Mn on Al's site in wurtzite AlN in P63mc (charge +2, spin 1, about C3v symmetry, nucleus: N with 1 Mn at 1.81 Å and 3 Al at 1.97 to 1.98 Å, 1.81 Å from the atom with the most spin) was studied in DFT-HSE06, where its a_iso(¹⁴N) equals -3.19 MHz, its nitrogen-14 anisotropic hyperfine parameter (A∥ − a)/2 equals -2.67 MHz, its ¹⁴N nuclear quadrupole coupling constant equals 2.07 MHz, its η equals 0.00, its spin density integrated over the atom's Voronoi cell equals -0.050 electrons and its integrated s spin density inside the atomic PAW sphere equals -0.003 electrons.
The molybdenum interstitial in wurtzite GaN in #186 (charge +2, spin 1, about Cs symmetry, nucleus: N with 3 Ga at 1.93 to 1.96 Å and 1 Mo at 2.08 Å, 2.08 Å from the atom with the most spin) was studied in DD-PBE0 on HSE06 geometries, where its a_iso(¹⁴N) equals 0.73 MHz, its nitrogen-14 anisotropic hyperfine parameter (A∥ − a)/2 equals -1.90 MHz, its ¹⁴N nuclear quadrupole coupling constant equals -1.39 MHz and its spin density integrated over the atom's Voronoi cell equals 0.152 electrons.
The complex formed by magnesium replacing boron and oxygen replacing nitrogen in h-BN (at the measured lattice, charge -1, spin 1/2, about Cs symmetry, nucleus: N with 3 B at 1.43 to 1.45 Å, 4.11 Å from the atom with the most spin, mean of 2 alike) was studied in DFT-HSE06, where its a_iso(¹⁴N) equals 0.65 MHz, its nitrogen-14 anisotropic hyperfine parameter (A∥ − a)/2 equals 0.13 MHz, its ¹⁴N nuclear quadrupole coupling constant equals 0.20 MHz, its η equals 0.44 and its spin density integrated over the atom's Voronoi cell equals 0.001 electrons.
Ag on Si's site in β-Si3N4 in P63/m (charge +1, spin 2, about Cs symmetry, nucleus: N with 2 Si at 1.76 Å and 1 Ag at 2.03 Å, with the most spin) was studied in DD-PBE0 on HSE06 geometries (remark: the ground state is unsure), where its a_iso(¹⁴N) equals 14.7 MHz, its nitrogen-14 anisotropic hyperfine parameter (A∥ − a)/2 equals 7.16 MHz, its ¹⁴N nuclear quadrupole coupling constant equals 3.02 MHz and its spin density integrated over the atom's Voronoi cell equals 0.930 electrons.